Computed values

Task: estimate the r2SCAN+rVV10 result for As3Cs2P4Tl (110) in Cmc21, #36.
Answer: ionization potential 3.5 eV